Ni at the coincidence interface of Ru(0001) with β-Si3N4(0001), one solute atom per 1.58 nm², matched at 25:3 surface cells, rotated by 30°, Si3N4 strained by 2.6% and 2.6% by DFT (r2SCAN) (remark: this method missed its lab check; an idealized interface, with no sites tried inside the Si3N4) -> solute-induced change in the work of separation per solute atom in the Rice-Wang model, solute on the Ru side after fracture (negative = embrittling) 0.41 eV, Δ(2γ_int), solute on the Ru fracture surface 0.04 J/m2
AlTi$_2$N (space group P6$_3$/mmc, no. 194), H bound to the N vacancy, H coordinated by 6 Ti by DFT (r2SCAN) -> H Bader charge -0.86 e, V$_{Bader}$(H) 6.5 Å3
gallium mononitride (GaN), Al$_{\mathrm{Ga}}$–H$_{\mathrm{i}}$ complex, lowest-energy configuration for each charge state by hybrid DFT (HSE06) (remark: not checked against measurements) -> (+/−) level relative to the valence band maximum 2.77 eV, pressure coefficient of the energy separation from the VBM up to the (+1/-1) level -11 meV/GPa, pressure dependence of the (+1/-1) level depth below E$_C$, d(E$_C$ − E$_T$)/dP 49 meV/GPa
clean Cr$_2$O$_3$(01-12), reaction Cr* + BCl3(g) → [1 B in Cr's place]* + CrCl3(g) at a top Cr atom (originally bonded to 5 O), surface unit cell of 1.32 nm² by RPBE//r2SCAN+rVV10 (remark: not checked against measurements) -> reaction energy ΔE of the surface conversion 0.68 eV